Calculated properties

r2SCAN predicts that MgScB4 (Pmmm) has a D(E) averaged from about 0.4 eV below to about 0.4 eV above EF of 0.183 states/eV per atom. PBEsol gives Co2HfSi2 (I4/mmm) a D(E) averaged from about 0.4 eV below to about 0.4 eV above EF of 0.554 states/eV per atom, a GH of 114.7 GPa, a modulus of elasticity (Hill average) of 290.3 GPa, a single-crystal elastic constant C11 of 327.7 GPa, a single-crystal elastic constant C12 of 140.8 GPa and a single-crystal elastic constant C13 of 142.2 GPa. r2SCAN gives Ru3Rh (Pm-3m) a D(E) averaged from about 0.4 eV below to about 0.4 eV above EF of 0.999 states/eV per atom. SCAN predicts that CsCl-type TiFe has a D(E) averaged from about 0.4 eV below to about 0.4 eV above EF of 0.256 states/eV per atom. LDA gives half-Heusler MgNiSb a D(E) averaged from about 0.4 eV below to about 0.4 eV above EF of 0.483 states/eV per atom. RPBE predicts that rock-salt NbC has a D(E) averaged from about 0.4 eV below to about 0.4 eV above EF of 0.376 states/eV per atom, a direction-averaged Drude plasma frequency of 7.364 eV and a direction-averaged ρλ of 7.259 10⁻¹⁶ Ω m². WC gives B2 ScAg a D(E) averaged from about 0.4 eV below to about 0.4 eV above EF of 1.027 states/eV per atom. r2SCAN predicts that AlB2-type ZrB2 (P6/mmm) has a D(E) averaged from about 0.4 eV below to about 0.4 eV above EF of 0.090 states/eV per atom. PBEsol gives LiCa3 (Pm-3m) a D(E) averaged from about 0.4 eV below to about 0.4 eV above EF of 1.032 states/eV per atom and a largest normal-mode wavenumber at the simulation cell's Brillouin-zone center of 212.0 1/cm. PBEsol predicts that cubic TiC has a D(E) averaged from about 0.4 eV below to about 0.4 eV above EF of 0.163 states/eV per atom, a direction-averaged Drude plasma frequency of 3.610 eV and a direction-averaged ρλ of 23.39 10⁻¹⁶ Ω m². LDA gives L12 TaRh3 (Pm-3m) a D(E) averaged from about 0.4 eV below to about 0.4 eV above EF of 0.580 states/eV per atom, a GH of 177.8 GPa, a modulus of elasticity (Hill average) of 447.3 GPa, a single-crystal elastic constant C11 of 484.2 GPa, a single-crystal elastic constant C12 of 220.4 GPa and a single-crystal elastic constant C44 of 217.1 GPa. LDA gives K3Ba (Fm-3m) a D(E) averaged from about 0.4 eV below to about 0.4 eV above EF of 1.153 states/eV per atom and a ΔE_mix vs. Im-3m K and Im-3m Ba of 132.5 meV/atom.